DFT results

monoclinic Ta2WMoN4 (space group P2/m, no. 10), Bi dopant on a Ta site (site 2 of 2), 1 of 8 replaced by r²SCAN => density of states N(E) averaged over approximately E_F ± 0.4 eV 0.380 states/eV per atom